First-principles data

When the reaction Ru(CH2CHCH2)2(cod)* → Ru(CH2CHCH2)(cod)* + CH2CHCH2* on Ru(0001) precovered with 7.5 O per nm² (1.59 nm² cell, cod: 1,5-cyclooctadiene) is calculated with harmonic transition-state theory on rev-vdW-DF2 (remark: this method missed its lab check on clean surfaces' barriers; the saddle is mainly another motion than the bond's breaking; may be too fast, as any rise to the separated fragments isn't counted), the log10 of the forward rate constant in s⁻¹ (200 °C) is -0.1, the log10 of the forward rate constant in s⁻¹ (300 °C) is 2.3 and the log10 of the forward rate constant in s⁻¹ (400 °C) is 3.9. We ran harmonic transition-state theory on r²SCAN+rVV10//rev-vdW-DF2 on CH3OH* → CH3O* + H* on Cp-precovered Rh(211) (1.7 Cp/nm²) (1.78 nm² of surface per periodic cell) (remark: the same calculation in rev-vdW-DF2 missed its lab check on clean surfaces' barriers; the search may have missed a lower arrangement of the layer; the slab's lower magnetic state isn't used) and found that its log10 of the forward rate constant in s⁻¹ (200 °C) is 8.8, its log10 of the forward rate constant in s⁻¹ (300 °C) is 9.6, its log10 of the forward rate constant in s⁻¹ (400 °C) is 10.1 and its log10 of the backward rate constant in s⁻¹ (300 °C, per site at unit coverages) is 2.7. When CH3OH* dissociation to CH2OH* + H* on CO/Ir(211) with 9.1 CO species/nm² (1.09 nm² of surface per periodic cell) is calculated with harmonic transition-state theory on rev-vdW-DF2 (remark: this method missed its lab check on clean surfaces' barriers), the log10 of the forward rate constant in s⁻¹ (200 °C) is 3.7, the log10 of the forward rate constant in s⁻¹ (300 °C) is 5.2, the log10 of the forward rate constant in s⁻¹ (400 °C) is 6.3 and the log10 of the reaction probability per collision from the gas (300 °C, if the layer doesn't block it) is -6.3. We ran harmonic transition-state theory on r²SCAN+rVV10//rev-vdW-DF2 on *(CH3)2NNH2 → *CH3N(CH2)NH2 + *H on Mo(110) predosed with bromine to 5.3 atoms nm⁻² (1.12 nm² of surface per periodic cell) (remark: the same calculation in rev-vdW-DF2 missed its lab check on clean surfaces' barriers; may be too fast, as any rise to the separated fragments isn't counted) and found that its log10 of the forward rate constant in s⁻¹ (200 °C) is 8.6, its log10 of the forward rate constant in s⁻¹ (300 °C) is 9.3 and its log10 of the forward rate constant in s⁻¹ (400 °C) is 9.8. When Al(CH3)_ads + H_ads → Al_ads + CH4_ads on aluminum-terminated NiAl(100) is calculated with harmonic transition-state theory on RPBE//rev-vdW-DF2, the log10 of the forward rate constant in s⁻¹ (200 °C, per site at unit coverages) is -8.0, the log10 of the forward rate constant in s⁻¹ (300 °C, per site at unit coverages) is -4.4, the log10 of the forward rate constant in s⁻¹ (400 °C, per site at unit coverages) is -1.8 and the log10 of the backward rate constant in s⁻¹ (300 °C, per site at unit coverages) is -1.5. When the CH3CH2CH2CH2* → CH3CH2CH2CH* + H* step on the (101) face of Al/Cu-terminated θ-CuAl2 is calculated with harmonic transition-state theory on rev-vdW-DF2 (remark: this method missed its lab check on barriers), the log10 of the forward rate constant in s⁻¹ (200 °C) is 0.5, the log10 of the forward rate constant in s⁻¹ (300 °C) is 2.7, the log10 of the forward rate constant in s⁻¹ (400 °C) is 4.3 and the log10 of the backward rate constant in s⁻¹ (300 °C, per site at unit coverages) is 6.9.